Calculated properties

Compound  Symmetry  System  Theory  Remark  Result
PtCuAl  Ama2  -  WC  -  density of states within about 0.2 eV of the Fermi energy 0.339 states/eV per atom
MoRh5  P-62m  -  GGA-PBEsol  -  density of states within about 0.2 eV of the Fermi energy 1.115 states/eV per atom; isotropic shear modulus μ (Hill approximation) 138.1 GPa; E_Hill 359.4 GPa; elastic modulus C11 505.9 GPa; elastic modulus C12 199.9 GPa; elastic modulus C13 186.3 GPa
AgPtCu  P4/nmm  -  optB88-vdW  -  density of states within about 0.2 eV of the Fermi energy 0.377 states/eV per atom
La2Ir3Ga  R-3m  -  r2SCAN+rVV10  -  density of states within about 0.2 eV of the Fermi energy 0.460 states/eV per atom
Re3SnGe2  P6/mmm  -  optB86b-vdW  doubtful  density of states within about 0.2 eV of the Fermi energy 0.887 states/eV per atom
famatinite (Cu3SbS4)  -  +0.8% equibiaxial strain in (100)  TM  -  density of states within about 0.2 eV of the Fermi energy 0.173 states/eV per atom
ScHfZr3  Cm  +2.4% equibiaxial strain in (001)  r²SCAN  -  density of states within about 0.2 eV of the Fermi energy 1.460 states/eV per atom; energy relative to the unstrained structure 10.15 meV per atom; direction-averaged in-plane stress σip (positive for tension) 2.774 GPa
In3Bi2  P-3m1  -  LDA (VWN)  -  density of states within about 0.2 eV of the Fermi energy 0.386 states/eV per atom
AuSi  Immm  -  r²SCAN  -  density of states within about 0.2 eV of the Fermi energy 0.223 states/eV per atom; average vF 7.430 10⁵ m/s
Ca2PdAu  Fm-3m  -  MS2  -  density of states within about 0.2 eV of the Fermi energy 0.447 states/eV per atom; average vF 7.176 10⁵ m/s
ZrPtAl  P-62m  -  BLYP  -  density of states within about 0.2 eV of the Fermi energy 0.465 states/eV per atom
ScZrN2  P4/mmm  under uniaxial strain of -1.5% in the [110] direction, other dimensions fixed  AM05  -  density of states within about 0.2 eV of the Fermi energy 0.219 states/eV per atom; average vF 8.823 10⁵ m/s
Zr2FeRh  P4/mmm  -  LAK  -  density of states within about 0.2 eV of the Fermi energy 0.620 states/eV per atom; average vF 3.976 10⁵ m/s; spin polarisation in the vicinity of the Fermi level 21.13 %; largest local magnetic moment (spin contribution) 2.094 Bohr magnetons
B19 WIr  -  -1.5% equibiaxial strain in (010)  HSE  -  density of states within about 0.2 eV of the Fermi energy 0.456 states/eV per atom; average vF 6.670 10⁵ m/s; energy relative to the unstrained structure 17.30 meV per atom; direction-averaged in-plane stress σip (positive for tension) -12.82 GPa
SnTe2  P63/mmc  -  rVV10  -  density of states within about 0.2 eV of the Fermi energy 0.683 states/eV per atom
ZnPd3  I4/mmm  -  r²SCAN  -  density of states within about 0.2 eV of the Fermi energy 0.721 states/eV per atom; average vF 3.007 10⁵ m/s